Calculated properties

Formula  Space group  Case  Theory  Remark  Substitutional energy [eV]
C4NbTa3  No. 187  chlorine atom occupying a carbon lattice site (ClC) (next to 5 Ta), 1 out of 16  PBE  -  3.12
CuPt-ordered InGaAs2  R3m  Mg substituting for In, 1 in 7  PBE+D3(BJ)  doubtful: it includes the strain energy of another functional's geometry  0.09
BAlSb2  R3m  Zn substituting for B, 1 in 7  r2SCAN+SOC  doubtful: it includes the strain energy of another functional's geometry  -1.81
IrO4Ru  No. 65  nitrogen atom occupying an oxygen lattice site (NO) (next to 2 Ir and 1 Ru), doped at 1 in 16, biaxially strained by -1.5% in the (100) plane (tetragonal {110})  SevenNet-l3i5 (machine-learned potential)  -  2.50
Ni3S4  No. 141  gallium atom occupying a nickel lattice site (GaNi) (6-fold site), 1 out of 12  r2SCAN  doubtful: it includes the strain energy of another functional's geometry  -0.16
GeN4Si2  No. 122  boron atom occupying a silicon lattice site (BSi), 1 out of 8  PBE+D3(BJ)  doubtful: it includes the strain energy of another functional's geometry  2.59
Al2N3Y  No. 164  zirconium atom occupying an aluminum lattice site (ZrAl), 1 out of 8  WC  doubtful: it includes the strain energy of another functional's geometry  -1.21
ε-CW2  -  sulfur atom occupying a carbon lattice site (SC) (site 1 of 2), 1 out of 9  AM05  doubtful: it includes the strain energy of another functional's geometry  2.26